First-principles data

Crystal, Space group, System, Theory, Result
Ti4Mn3Rh, Pmmm, -, r2SCAN, (ρλ)_max (worst transport axis) 16.0 ×10⁻¹⁶ Ω m²; transport spin polarization P_t -23 %
K2BaNpF8, I-4m2, -, r2SCAN, energy offset ΔE to the next same-spin valence band 0.00 eV; energy distance to the opposite-spin VBM 2.65 eV
InPSeS3, P1, -, HSE06, theoretical band-gap energy 3.09 eV
LaMgPt2Ga2, P-3m1, -, r2SCAN, real part of the dielectric function at 633 nm -4.3; absorptive part ε_2 of the complex permittivity for 633 nm light 11
Rh6SiB3, P2_1/m, -, r2SCAN, 4d-projected electron count per Rh site in the occupied bands 8.2; centroid of the occupied Rh 4d PDOS (E_F = 0) -3.04 eV; 3p-projected electron count per Si site in the occupied bands 2.5; centroid of the occupied Si 3p PDOS (E_F = 0) -4.70 eV; 2p-projected electron count per B site in the occupied bands 2.3; centroid of the occupied B 2p PDOS (E_F = 0) -4.51 eV
Sc2Pt3Si5, Cmc2_1, -, r2SCAN, real part of the dielectric function at 633 nm 12; absorptive part ε_2 of the complex permittivity for 633 nm light 22
La12InGe5, Immm, -, r2SCAN, average QTAIM charge of La 0.86 e; average QTAIM charge of In -2.05 e; average QTAIM charge of Ge -1.66 e
Sr2ZnBi2, Pbcm, -, r2SCAN shifted to the HSE06 gap + SOC, refractive index at 589 nm for light polarized along a 4.30; real part of the refractive index for E ∥ b at 589 nm 3.95; refractive index n in the crystallographic c direction at λ = 589 nm 3.71
Sc3Ag2Au, P4/mmm, -, r2SCAN, mean atomic volume 19.7 Å^3/atom
YCo3Ga2, Cmmm, -, r2SCAN, largest local spin moment inside an integration sphere 1.53 μB
Ag3AuTe2, Ibam, -, r2SCAN+rVV10, ε_2 at 3 eV excluding the intraband (Drude) term 15; ε_2 at 5 eV excluding the intraband (Drude) term 6.3
Y2Au4AlSi3, P-4m2, -, r2SCAN, ε_2 at 0.5 eV excluding the intraband (Drude) term 33; ε_2 at 0.75 eV excluding the intraband (Drude) term 29; ε_2 at 1 eV excluding the intraband (Drude) term 31; ε_2 at 1.25 eV excluding the intraband (Drude) term 18; ε_2 at 1.5 eV excluding the intraband (Drude) term 17; ε_2 at 2 eV excluding the intraband (Drude) term 20
CrFe4Rh5, P4/mmm, -, r2SCAN, unscreened Drude plasma frequency ħω_p 3.78 eV; lowest principal unscreened plasma frequency 3.19 eV; opaque-surface solar absorptance α_sol 40 %; T_vis of a 10 nm film 13 %; hyperbolic bandwidth 0.00 eV; mean interband ε″ (800–2500 nm) 37
Y4Rh2In5, P2/m, -, r2SCAN, real part of the dielectric function at 633 nm -7.8; absorptive part ε_2 of the complex permittivity for 633 nm light 14
AuAsOS, P2_1, -, r2SCAN, elastic constant C44 4.8 GPa; elastic constant C55 7.9 GPa; elastic constant C66 8.5 GPa; elastic constant C15 2.7 GPa; elastic constant C25 3.8 GPa; elastic constant C35 9.9 GPa
Ca2Ag2Au, C2/m, -, r2SCAN, ⟨V_Bader⟩(Ca) 15.1 Å3; ⟨V_Bader⟩(Ag) 30.4 Å3; ⟨V_Bader⟩(Au) 30.6 Å3
Li4O(CO3), Cm, -, r2SCAN, shortest C–O distance 1.28 Å; shortest Li–O distance 1.83 Å
ZrVP, P4/nmm, -, r2SCAN, shear modulus G 76.5 GPa; elastic modulus 201 GPa; Poisson's ratio 0.32; volumetric mass density 6.24 g/cc; bulk modulus −V(∂P/∂V) 183 GPa; universal anisotropy index A^U 6.3
NaScP2O7, P2_1/c, -, r2SCAN shifted to the HSE06 gap, "E_onset (direct absorption, α = 1/μm) 7.22 eV; theoretical onset energy in excess of the band gap E_g 0.09 eV; E_onset (direct absorption, α = 10/μm) 7.36 eV; absorption coefficient at 589 nm from direct transitions 0.00 per μm; ideal solar cell efficiency η (thickness L = 0.5 μm, direct absorption) 0.0 %"
Zr4RhPd, P4/mmm, -, r2SCAN, elastic constant C11 200 GPa; elastic constant C12 108 GPa; elastic constant C13 109 GPa; elastic constant C33 164 GPa; elastic constant C44 59.9 GPa; elastic constant C66 49.2 GPa
Mn2PdPt, I4/mmm, -, r2SCAN, ⟨V_Bader⟩(Mn) 10.8 Å3; ⟨V_Bader⟩(Pd) 16.9 Å3; ⟨V_Bader⟩(Pt) 20.2 Å3
ScMg2, P6/mmm, -, r2SCAN, logarithmic derivative of the magnetic moment with respect to volume 0.79; bulk modulus −V(∂P/∂V) 46.6 GPa
La8IrIn3, P63mc, -, r2SCAN, mean atomic volume 32.1 Å^3/atom
BiCl, C2/m, -, r2SCAN+rVV10, average QTAIM charge of Bi 0.63 e; average QTAIM charge of Cl -0.63 e
NaLiRhO3, C2/m, -, r2SCAN, Rh local moment 0.51 μB
Sr3Hf2ZrAs6, C2/m, -, r2SCAN, elastic constant C46 20.7 GPa
Au2AgGe, Fm-3m, 197Au Mössbauer spectrum, r2SCAN, nuclear quadrupole splitting of Au 0.00 mm/s
Rb2TeI2Br4, I4/m, -, r2SCAN+rVV10, "effective hole mass parallel to the ab plane 2.1 m_0; c-axis hole mass m_h,c 0.66 m_0"
Sc6MgSn, P4/mmm, -, r2SCAN, plasma energy 2.68 eV; rms electron group velocity at E_F 3.02 ×10⁵ m/s; bulk resistivity × electron mean free path 22.1 ×10⁻¹⁶ Ω m²; lowest free-carrier plasma energy 2.36 eV; highest plasma frequency ω_p in any direction 2.83 eV; figure of merit ρλ along the optimal transport axis 19.9 ×10⁻¹⁶ Ω m²
Ba3BiP, P2_1/c, -, r2SCAN+rVV10, mean atomic volume 40.3 Å^3/atom
Ti2TaNbC4, P2/m, -, r2SCAN, shear modulus G 217 GPa; elastic modulus 521 GPa; Poisson's ratio 0.20; volumetric mass density 8.12 g/cc; bulk modulus −V(∂P/∂V) 292 GPa; universal anisotropy index A^U 0.04
Ba4GaSb4, P4_2/nmc, -, r2SCAN+rVV10, (ρλ)_max (worst transport axis) 48.4 ×10⁻¹⁶ Ω m²